DFT results

We ran r2SCAN+SOC on cubic TaNi intermetallic (space group Pm-3m, No. 221) (remark: doubtful: a missing or small moment may come from starting with too little spin, or none) and found that its density of states within about 0.2 eV of the Fermi level is 1.320 states/eV per atom. When tetragonal In4SbSe3 (space group I4/mmm, No. 139) is calculated with rSCAN, the density of states within about 0.2 eV of the Fermi level is 0.361 states/eV per atom. When hexagonal iron carbide (space group P6322, No. 182) (under biaxial strain of -0.75% in the (0001) plane) is calculated with MS0, the density of states within about 0.2 eV of the Fermi level is 0.547 states/eV per atom, the spin polarisation near the Fermi level is -21.92 % and the largest spin moment on one atom is 2.185 μB. When tetragonal Sc2FeGa4Sn2 intermetallic (space group I4/mmm, No. 139) (+1.5% biaxial (001) strain at constant perpendicular cell length) is calculated with OFR2 (remark: doubtful), the density of states within about 0.2 eV of the Fermi level is 0.261 states/eV per atom. When tetragonal NiIrCu6 intermetallic (space group P4/mmm, No. 123) (under biaxial strain of +2% in the (001) plane) is calculated with LAK, the density of states within about 0.2 eV of the Fermi level is 0.607 states/eV per atom. We ran SCAN on orthorhombic hafnium vanadium nickel silicide HfVNi4Si4 (space group Cmmm, No. 65) and found that its density of states within about 0.2 eV of the Fermi level is 0.647 states/eV per atom. We ran r2SCAN+SOC on rhombohedral Zr2Co3Ni intermetallic (space group R-3m, No. 166) (under biaxial strain of -0.75% in the (10-10) plane) and found that its density of states within about 0.2 eV of the Fermi level is 1.202 states/eV per atom. When cubic PdAl2 intermetallic (space group Fm-3m, No. 225) (under 4 GPa pressure) is calculated with r2SCAN+D3(BJ)-ATM, the density of states within about 0.2 eV of the Fermi level is 0.358 states/eV per atom and the mean Fermi velocity is 11.21 10⁵ m/s.